InSb2O4Cl (space group P4/mmm); hybrid DFT (HSE06); calculated direct band gap: 2.68 eV; calculated energy gap including spin-orbit interaction: 1.95 eV; calculated smallest direct gap including spin–orbit coupling (SOC): 2.64 eV
Hg3Na6F14 (space group P3); DFT (r2SCAN); VBM offset between the two spin channels: 0.01 eV; opposite-spin conduction band edge above the CBM: 2.86 eV